First-principles data

Calculations on RbSr2AsBr2 (space group No. 187) with GGA-PBEsol (remark: without LO-TO splitting) yield a top zone-centre optical mode of 180 cm^-1.
Calculations on Cd2PbSnS4 (space group No. 65) with GGA-PBEsol (remark: without LO-TO splitting) yield a top zone-centre optical mode of 257 cm^-1.
Calculations on MgZnSiO4 (space group No. 74) with MACE-MPA-0 (machine-learned potential) (remark: without LO-TO splitting) yield a top zone-centre optical mode of 701 cm^-1.
Calculations on GaAl2As3 (space group No. 156) ((0001) biaxial strain, ε = +0.5%) with GGA-PBEsol (remark: without LO-TO splitting) yield a top zone-centre optical mode of 367 cm^-1.